- MgCu2SiSe4 in I-42m: DFT (PBEsol) (remark: doubtful) total (electronic + ionic) dielectric constant 10.7
- TiNb₂Co₄Ag in C2/m: DFT-LDA DOS within ~0.4 eV of E_F 1.016 states/eV per atom, near-E_F spin polarization 4.19 %, maximum local spin moment 0.483 μ_B
- CoCu₂Al₃ (112̄0) surface in P3m1, 8.2-Å-thick slab: DFT (PBEsol) DOS within ~0.2 eV of E_F 0.589 states/eV per atom, near-E_F spin polarization -19.86 %, maximum local spin moment 0.957 μ_B
- VWMoMn in F4̄3m, Nb_V defect, 1-in-8 replacement: MACE-MPA-0 (machine-learned potential) substitution energy 0.28 eV